Computed values

formula, system, method, result
homogeneous gas reaction in which RhF6 and Al(C2H5)3 swap ligands to yield Rh(C2H5)F5 and Al(C2H5)2F, -, ωB97X-D3(BJ), length of the reacting Rh–F bond in the first reactant 1.81 Å; BO_Mayer(Rh–F) of the reacting bond in reactant 1 0.90; Hirshfeld charge of Rh in the first reactant 1.05 e; R_Al–C (reacting bond in reactant 2) 1.96 Å; Al–C Mayer bond order in the second reactant (reacting bond) 1.03; Hirshfeld partial charge on the Al atom of the second reactant 0.57 e
transition state for gas-phase ligand exchange between RhF6 and Zn(C2H5)2 to give Rh(C2H5)F5 and Zn(C2H5)F, "quartet path, step 1 of 2", ωB97X-D3(BJ), Rh–F distance (bond broken in the reaction) 3.22 Å; Mayer bond order of the Rh–F bond broken in the reaction 0.03; Zn–C distance (bond broken in the reaction) 2.29 Å; Mayer bond order of the Zn–C bond broken in the reaction 0.42; rhodium–carbon distance for the bond that the reaction forms 4.49 Å; Mayer bond order of the Rh–C bond formed in the reaction 0.00